Simulation summary

LaCoGe(010) [Pnma, #62] / PET-MAD (on structures that it relaxed, not DFT) / barrier to splitting gaseous NH3 by a learned potential, which relaxed the structures: 0.00 eV / barrier to splitting adsorbed NH3 by a learned potential, which relaxed the structures: 0.70 eV
BaMgAg2(131) [Cmcm, #63] / PET-MAD (on structures that it relaxed, not DFT) / barrier to splitting gaseous NH3 by a learned potential, which relaxed the structures: 0.43 eV / barrier to splitting adsorbed NH3 by a learned potential, which relaxed the structures: 1.12 eV